Calculated properties

Calculations on NaMg2Hf2C in P-3m1 with r2SCAN yield a ρ of 5.79 g/cm^3, an energy relative to the most stable decomposition products of 54 meV per atom, an atomisation energy per atom of 4.47 eV atom⁻¹ and a DOS at EF of 0.53 per eV per atom.
With r2SCAN, we obtain for BRh2Ta in #62 a ρ of 13.08 g/cm^3, an energy relative to the most stable decomposition products of 80 meV per atom, an atomisation energy per atom of 6.83 eV atom⁻¹ and a DOS at EF of 0.32 per eV per atom.
Calculations on Au2Li2Na in #127 with r2SCAN yield a ρ of 8.33 g/cm^3, an atomisation energy per atom of 2.67 eV atom⁻¹ and a DOS at EF of 0.272 per eV per atom.
Calculations on ordered Rb0.5Li0.5Ir2B2 in #123 with PBE yield a ρ of 9.68 g/cm^3, an energy relative to the most stable decomposition products of 3 meV per atom, an atomisation energy per atom of 5.95 eV atom⁻¹ and a DOS at EF of 0.13 per eV per atom.